First-principles data

[r2SCAN+U+rVV10] triclinic CoO6PSb in P-1: maximum atomic magnetic moment μ_max = 2.58 Bohr magnetons, J_s = 0.00 T, energy change from FM to the most stable non-FM ordering = -4 meV per magnetic atom
[r²SCAN] tetragonal caesium auride (CsAu) in I41md: formation energy per atom = -0.28 eV/atom